Mn substituting for Al at the Σ3 (111)[1-10] symmetric tilt grain boundary in CsCl-type NiAl (1.76 solute atoms per nm²) was studied in RPBE (remark: not checked against measurements), where its segregation energy from the same sort of site in bulk NiAl (negative if bound) at the most stable site equals -0.06 eV.